Simulation summary

At the PBEsol ΔSCF on r2SCAN+rVV10 geometries level, an N atom (bonded to 2 C and Sn, and to Zr of the surface; one of 2 alike) of intact adsorbed Sn(NMe2)4 on bare monoclinic ZrO2(-111) (coverage 0.75 per nm²) (remark: its lab check passed, but had no case like this) shows a N 1s BE (vs. E_vac of the adsorbate-free surface, one-point calibration to experiment) of 403.15 eV. According to PBEsol + Landauer transport, the Σ19 (331) twin boundary in B20 CoSi (remark: the same calculation in r2SCAN missed its lab check on pure metals' clean boundaries; sensitive to the cell, as the crystal has few channels; may not be converged; its magnetic state is unsure) has an areal resistance of 24.5 fΩ m², a mean electron reflection probability of 65.0 % and a ballistic Landauer conductance per unit area of 0.02656 ×10¹⁵ S/m². At the ωB97M-V//ωB97X-D3(BJ) level, the gas-phase abstraction Rh(MeCp)(chd) + F → Rh(cyclo[C(CH2)CHCHCHCH])(chd) + HF (chd: 1,3-cyclohexadiene) (remark: this method missed its lab check on activation energies) shows a doublet TS enthalpy relative to isolated reactants (T = 298 K) of -151.0 kJ/mol. At the binary-encounter-Bethe (BEB) theory on G0W0 levels//ωB97X-D3(BJ) level, gaseous GaH2(NHMe) (name: dihydrido(methylamido)gallium) (remark: not checked against measurements) shows a total cross section for ionization by electron impact at 70 eV of 9.65 Å², a total cross section for ionization by electron impact at 100 eV of 9.43 Å², a total cross section for ionization by electron impact at 200 eV of 7.68 Å², a total cross section for ionization by electron impact at 500 eV of 4.74 Å² and a total cross section for ionization by electron impact at 1000 eV of 2.98 Å². At the PBE0-D3(BJ)//ωB97X-D3(BJ) level, gaseous NbF4(OiPr) (name: tetrafluoro(isopropoxo)niobium) (remark: not checked against measurements; the ion is at best metastable) shows an AIE of 10.01 eV. At the rev-vdW-DF2 level, an ordered monolayer of the phosphonic acid C12H24F3O3P (R-PO(OH)2 → RPO3H* + ½ H2, R = 12,12,12-trifluorododecyl) on clean Co(0001) (coverage 3.17 molecules nm⁻², 1 per surface cell) (remark: not checked against measurements) shows a monolayer formation energy per molecule from the uncoated substrate and the vapor (negative values favorable) of -2.54 eV, an area-normalized reaction energy with respect to the uncoated substrate and the vapor (negative values favorable) of -8.1 eV/nm² and a work function of the bare surface of 5.22 eV. According to HSE06, an In dangling bond (backed by two P and one O) with added Cl near the interface of HfO2 on In-terminated InP(001) (1.0 Å into the InP from interface 2, the lower cation-terminated (001) face of InP against HfO2) (remark: one site in one model; the site was built around H, so may be tight; a lower structure may be missing; the passivant also bonds to other atoms; not checked against measurements) has a passivation energy ΔE_pass w.r.t. molecular Cl2 at EF − E_VBM = Eg/2 in InP (< 0 if exothermic) of -0.95 eV and a ΔE_pass for HCl → 1/2 H2 passivation (exothermic < 0), EF at midgap of InP of 0.03 eV. At the ωB97M-V/SMD//B3LYP-D4 level, the second transition state in the aqueous cleavage of the Si-O bond of Si(OH)2-O in the ring Si(OH)2O(SiH2O)2 (a cluster model of strained SiO2) by OH⁻ with N(CH3)4⁺ (3 further explicit waters, etchant at 1 mol/L, its parts already together, associative path; at this point: Si-O breaks) shows a WBI of the Si–O bond to the leaving group of 0.26, an intrinsic atomic orbital (IAO) charge on the Si center of 1.88 e and an intrinsic atomic orbital (IAO) charge of the departing oxygen of -1.05 e. According to r²SCAN, RuSi [Pm-3m] (in biaxial tension in (110), equal strains in the plane, free along its normal) has a biaxial modulus in the linear elastic regime of 422 GPa. According to PBEsol, vacancy-mediated Mg diffusion on the Zn sublattice in zinc-blende ZnS (path: the lowest for long-range travel, charge -2) (remark: a rival form or path lies close; not checked against measurements) has a minimum eigenvalue of ΔPij = Pij(saddle) − ⟨Pij(ground state)⟩, averaged over orientations, P being the elastic dipole tensor (positive for expansion) of -5.4 eV, a second-largest eigenvalue of the migration dipole tensor P_sad − ⟨Pgs⟩, ground state averaged over its orientations, positive sign for dilation of -1.2 eV and a maximum eigenvalue of the elastic dipole difference P_saddle − ⟨Pgs⟩, with ⟨ ⟩ the average over orientations (positive = expansive) of 2.2 eV. At the HSE06 level, Cd on Ga's site next to Mg on Ga's site in zinc-blende GaP [F-43m] (charge -1, spin 1/2, about Cs symmetry, nucleus: P with 3 Ga at 2.33 to 2.35 Å and 1 Mg at 2.48 Å, 3.89 Å from the atom with the most spin) (remark: the isotropic part lacks core polarization) shows an A_iso(³¹P) of 48.7 MHz and an axial hyperfine parameter b of phosphorus-31 (with A∥ = a + 2b) of 30.8 MHz. According to r2SCAN on HSE06 geometries, the complex formed by a Cu substitutional on Zn and a Sn substitutional on Zn in zinc(II) oxide (ZnO) (charge +2, spin 1/2, about C1 symmetry, nucleus: Sn with 4 O at 1.95 to 1.96 Å, part of the defect, 3.49 Å from the atom with the most spin) (remark: rough, as it's sensitive to the k-mesh; the isotropic part lacks core polarization) has a ¹¹⁹Sn isotropic hyperfine parameter of 32.4 MHz and an anisotropic ¹¹⁹Sn hyperfine coupling constant b (A∥ = a + 2b) of -0.78 MHz. According to r2SCAN with HSE06 band edges, Ru on Si's site in HfSiO4 [I41/amd] (with the pure elements as reservoirs) (remark: not checked against measurements) has a defect formation energy E^f for a mid-gap Fermi level of 8.94 eV and an equilibrium charge state for a mid-gap Fermi level of 0.00 e. At the r2SCAN+rVV10 level, an N atom (bonded to 2 C, and to Si of the surface) of intact adsorbed pyridine on Si(111), with one F on each top Si atom (coverage 0.87 per nm²) (remark: an idealized termination) shows an interatomic distance between bonded N and C atoms of 1.34 angstrom, a N–Si(surf) bond length of 1.95 angstrom and a z − z(top heavy atom of the adsorbate-free surface) of 0.5 angstrom. According to r2SCAN on r2SCAN+rVV10 geometries, the reaction Si-Si + HCl → Si-Cl + H-Si of one molecule with one Si-Si bond in a-SiOₓ (x = 1.75, Si40O70 model) (a single Si–Si bond, 2.3 Å, chosen for a low product, whose attacked Si has 3 O and 1 Si nearest neighbours and whose leaving Si has 3 O and 1 Si at angles of 110°, 110° and 111° to it) (remark: barely checked against measurements; the glass is a bond-switching model; other bonds change too; probably about 0.2 eV too low, to judge by coupled cluster on molecules; the highest of 2 saddles) has a transition state energy ETS (referenced to the free gas and pristine glass) of 2.14 eV and an ETS − E(lowest state of the molecule beside the bond) of 2.34 eV. According to optB88-vdW//rev-vdW-DF2, the dissociation of adsorbed cyclo[CH2CHCHCHCHCH] into adsorbed C6H6 and H on the Ir(100) surface (remark: the same calculation in rev-vdW-DF2 missed its lab check) has a transition-state energy relative to the adsorbed reactant of 0.67 eV. At the PBE0-D3(BJ)/SMD//B3LYP-D4 level, aqueous-phase scission of the aluminum–nitrogen bond in Al(NH2)2(NH3)-NHAl(NH2)2(NH3) (a molecular model for AlN) by the OH⁻ ion (microsolvated by 3 additional H2O, c(etchant) = 1 mol/L, bond hydrolysis) (remark: this method missed its lab check; includes the metal's uptake of water; the metal may hold too few waters; forms with a further bridge, which can be much lower, were left out) shows a Gibbs free energy of activation for Al–N bond cleavage at 25 °C relative to the separated reactants of -76.3 kJ/mol and a relative free energy of the product complex (PC) at 25 °C, with the sum of the isolated reactants set to zero of -107.6 kJ/mol. At the rev-vdW-DF2 level, the reaction Si2H6* → 2 SiH3* on Si-terminated Mo3Si(110) precovered with 5.9 I per nm² (surface cell area 1.35 nm²) (remark: this method missed its lab check on clean surfaces' barriers; the layer rearranges into a higher form than its reference, and a lower one may exist) shows a transition-state energy referenced to the vapour-phase reactant of 1.46 eV. According to HSE06, Ru on Si's site in 4H-SiC [P63mc] (4H polytype, charge +1, spin 1/2, on the hexagonal site of Si, about C1 symmetry, nucleus: Si with 4 C at 1.87 to 1.91 Å, 3.11 Å from the atom with the most spin) (remark: sensitive to the k-mesh; rough, as it's sensitive to the k-mesh; the isotropic part lacks core polarization) has a weakest principal silicon-29 hyperfine coupling of -14.3 MHz, a ²⁹Si A-tensor principal component of second-largest magnitude of -14.6 MHz and a silicon-29 hyperfine interaction along the principal axis of strongest coupling of -21.7 MHz. According to r2SCAN+rVV10 on r2SCAN geometries, an extra Nb atom in hydrogenated amorphous silicon nitride (SiN:H) with 20% H (charge +2, Fermi level at mid-gap, mean over cells' lowest sites) (remark: not checked against measurements; the glass is a bond-switching model) has an E_sol vs. bulk Nb of 2.33 eV and an E_sol vs. isolated Nb atom of -4.44 eV. At the transition-state theory on r2SCAN+rVV10 level, the reaction Si-O + HCl → Si-Cl + H-O of one molecule with one Si-O bond in BPSG (Si28B6P4O75 model, Si:B:P = 14:3:2) (one representative site, d(Si–O) = 1.61 Å, ∠Si–O–Si = 150°, attacked Si bound to 4 O, leaving O to 2 Si) (remark: not checked against measurements; the glass is a bond-switching model; may be several orders of magnitude too high; no tunnelling or back reaction) shows a log10(k/s⁻¹) at 25 °C, with the molecule already next to the bond of -22.1 and a log₁₀ of the pseudo-first-order rate constant per bond in s⁻¹, in equilibrium with gas at 1 bar and 25 °C of -23.1. According to harmonic transition-state theory on optB88-vdW//rev-vdW-DF2, the reaction MoO2(acac)2* → MoO2(acac)* + acac* on Mo(110) precovered with 1.1 acac per nm² (1.75 nm² cell, acac: acetylacetonate) (remark: the same calculation in rev-vdW-DF2 missed its lab check on clean surfaces' barriers; the program warned about an electronic state; the barrier may be far too high, as the path may not begin at the reactant's lowest pose; the search may have missed a lower arrangement of the layer; may be too fast, as any rise to the separated fragments isn't counted) has a log₁₀ of the forward rate constant kf (s⁻¹) at 200 °C of 7.5, a log₁₀ of the forward rate constant kf (s⁻¹) at 300 °C of 8.5 and a log₁₀ of the forward rate constant kf (s⁻¹) at 400 °C of 9.2. At the r2SCAN molecular dynamics level, the recoil ejection of Cl from the surface of initially bare Ge(100), with buckled dimers (p(2×2)), then modified (added Cl: 6.3 per nm²) (kick along the outward normal to the Cl atom, which has 1 Cl-Ge bond to the surface and is outermost, 1.28 nm² cell at 0 K, one trajectory after a recoil of 4.026 eV) shows a PE gain (t = 13.21 fs) of 1.03 eV, a PE gain (t = 25.29 fs) of 1.92 eV, a PE gain (t = 43.78 fs) of 2.72 eV, a PE gain (t = 68.38 fs) of 3.19 eV and a PE gain (t = 99.64 fs) of 3.42 eV. According to r²SCAN, O interstitial migration in fluorite calcium difluoride (path: the lowest for long-range travel, charge 0) (remark: a rival form or path lies close; not checked against measurements) has an activation volume for migration (positive when the barrier increases with pressure) of 6.3 Å3, a strain derivative of the migration barrier for biaxial strain in the (001) plane (tensile positive), minimum over orientations of -62 meV/%, a dE_m/dε for in-plane biaxial strain, (001) plane (ε > 0 in tension, max. over orientations) of -26 meV/%, a smallest signed change in migration barrier per unit tensile strain over all orientations, uniaxial stress along [110] of -35 meV/% and a maximum strain derivative of the migration barrier over orientations, uniaxial stress along [110] (tensile strain positive) of 21 meV/%.